According to GGA-PBEsol, AgCoCuBi in P3m1, trigonal has a theoretical density of 10.44 g cm⁻³, an average distance from each atom to its closest neighbor of 2.591 Å, a unit cell dimension a of 3.306 Å, a unit-cell edge length c of 7.380 Å and a mean Co-site bond distance (CN = 12) of 2.958 Å. According to rigid-ion Morse (force field), Ba$_{2}$ZrSnO$_{6}$ in P4/mmm, tetragonal has a softest optical mode frequency at q = 0 (negative if unstable) of 96.54 cm⁻¹.